Ca3SbBO3 in P6_3/mmc was studied in r²SCAN, where its electron density-of-states effective mass equals 1.8 m_e, its effective density of states in the conduction band at 300 K equals 6.3e+19 per cm³, its energy offset of the second conduction band from the first equals 0.03 eV, its valence-band hole effective mass equals 1.6 m_e, its hole density-of-states effective mass equals 2.5 m_e and its effective DOS Nv (T = 300 K) equals 1e+20 per cm³.

CoMnFeO4 in P4_122 was studied in r²SCAN+U, where its electron density-of-states effective mass equals 1.4 m_e, its effective density of states in the conduction band at 300 K equals 4.2e+19 per cm³, its energy separation to the next conduction band of the same spin equals 0.00 eV, its exchange splitting between the conduction band minima of the two spin channels equals 0.27 eV, its valence-band hole effective mass equals 1.7 m_e and its hole density-of-states effective mass equals 1.2 m_e.

GdBiV2O8 in I-4m2 was studied in r²SCAN, where its electron density-of-states effective mass equals 1.0 m_e, its effective density of states in the conduction band at 300 K equals 2.5e+19 per cm³, its energy separation to the next conduction band of the same spin equals 0.56 eV, its exchange splitting between the conduction band minima of the two spin channels equals 0.08 eV, its valence-band hole effective mass equals 1.6 m_e and its hole density-of-states effective mass equals 2.2 m_e.

RbRuTeO6 in P312 was studied in r²SCAN, where its electron density-of-states effective mass equals 4.7 m_e, its effective density of states in the conduction band at 300 K equals 2.6e+20 per cm³, its energy separation to the next conduction band of the same spin equals 0.49 eV, its valence-band hole effective mass equals 12 m_e, its hole density-of-states effective mass equals 10 m_e and its effective DOS Nv (T = 300 K) equals 7.9e+20 per cm³.

Within r²SCAN, Li2CuF4 in P4_122 is found to have an electron density-of-states effective mass of 35 m_e, an effective density of states in the conduction band at 300 K of 5.2e+21 per cm³, an energy separation to the next conduction band of the same spin of 0.00 eV, a hole density-of-states effective mass of 34 m_e, an effective DOS Nv (T = 300 K) of 5.1e+21 per cm³ and a valence-band separation Ev1 − Ev2 within the VBM spin channel of 0.00 eV.

La2O2Te in P63/mmc was studied in r²SCAN, where its electron density-of-states effective mass equals 0.79 m_e, its effective density of states in the conduction band at 300 K equals 1.8e+19 per cm³, its energy offset of the second conduction band from the first equals 0.22 eV, its valence-band hole effective mass equals 0.88 m_e, its hole density-of-states effective mass equals 1.6 m_e and its effective DOS Nv (T = 300 K) equals 5.3e+19 per cm³.

Within r²SCAN+rVV10, Ba6Te5Se in C2/m is found to have an electron density-of-states effective mass of 0.98 m_e, an effective density of states in the conduction band at 300 K of 2.4e+19 per cm³, an energy offset of the second conduction band from the first of 0.35 eV, a valence-band hole effective mass of 0.69 m_e, a hole density-of-states effective mass of 1.6 m_e and an effective DOS Nv (T = 300 K) of 4.9e+19 per cm³.

Within r²SCAN, Ca2CmNbO6 in Pc is found to have an electron density-of-states effective mass of 2.7 m_e, an effective density of states in the conduction band at 300 K of 1.1e+20 per cm³, an energy separation to the next conduction band of the same spin of 0.00 eV, a valence-band hole effective mass of 24 m_e, a hole density-of-states effective mass of 14 m_e and an effective DOS Nv (T = 300 K) of 1.3e+21 per cm³.

LaMoN3 in Pm was studied in r²SCAN, where its electron density-of-states effective mass equals 0.56 m_e, its effective density of states in the conduction band at 300 K equals 1e+19 per cm³, its energy offset of the second conduction band from the first equals 1.53 eV, its valence-band hole effective mass equals 1.0 m_e, its hole density-of-states effective mass equals 1.9 m_e and its effective DOS Nv (T = 300 K) equals 6.7e+19 per cm³.

Within r²SCAN+rVV10, LiInSe2 in Pna21 is found to have an electron density-of-states effective mass of 0.26 m_e, an effective density of states in the conduction band at 300 K of 3.3e+18 per cm³, an energy offset of the second conduction band from the first of 0.68 eV, a valence-band hole effective mass of 1.3 m_e, a hole density-of-states effective mass of 1.7 m_e and an effective DOS Nv (T = 300 K) of 5.4e+19 per cm³.

MnP4O12 in P2_1 was studied in r²SCAN+U, where its electron density-of-states effective mass equals 6.8 m_e, its effective density of states in the conduction band at 300 K equals 4.4e+20 per cm³, its energy separation to the next conduction band of the same spin equals 0.00 eV, its exchange splitting between the conduction band minima of the two spin channels equals 0.94 eV, its valence-band hole effective mass equals 28 m_e and its hole density-of-states effective mass equals 12 m_e.

Within r²SCAN+rVV10, Cs3CaGe2Br9 in P-3m1 is found to have an electron density-of-states effective mass of 0.43 m_e, an effective density of states in the conduction band at 300 K of 7e+18 per cm³, an energy offset of the second conduction band from the first of 0.20 eV, a valence-band hole effective mass of 0.59 m_e, a hole density-of-states effective mass of 0.55 m_e and an effective DOS Nv (T = 300 K) of 1e+19 per cm³.

Within r²SCAN+rVV10, Sn2(OH)2Cl6·5H2O in C2/c is found to have an electron density-of-states effective mass of 0.76 m_e, an effective density of states in the conduction band at 300 K of 1.7e+19 per cm³, an energy offset of the second conduction band from the first of 0.07 eV, a valence-band hole effective mass of 8.1 m_e, a hole density-of-states effective mass of 11 m_e and an effective DOS Nv (T = 300 K) of 9e+20 per cm³.

Within r²SCAN+U, SrCaVF6 in P-31c is found to have an electron density-of-states effective mass of 0.36 m_e, an effective density of states in the conduction band at 300 K of 5.3e+18 per cm³, an energy separation to the next conduction band of the same spin of 1.32 eV, an exchange splitting between the conduction band minima of the two spin channels of 0.22 eV, a hole density-of-states effective mass of 40 m_e and an effective DOS Nv (T = 300 K) of 6.4e+21 per cm³.

Within r²SCAN+U, cubic Ni3B7O13Cl is found to have an electron density-of-states effective mass of 41 m_e, an effective density of states in the conduction band at 300 K of 6.5e+21 per cm³, an energy separation to the next conduction band of the same spin of 0.00 eV, a valence-band hole effective mass of 9.8 m_e, a hole density-of-states effective mass of 14 m_e and an effective DOS Nv (T = 300 K) of 1.4e+21 per cm³.

Within r²SCAN, Rb2HgV2O7 in R-3m is found to have an electron density-of-states effective mass of 3.1 m_e, an effective density of states in the conduction band at 300 K of 1.4e+20 per cm³, an energy offset of the second conduction band from the first of 0.30 eV, a valence-band hole effective mass of 4.0 m_e, a hole density-of-states effective mass of 9.6 m_e and an effective DOS Nv (T = 300 K) of 7.5e+20 per cm³.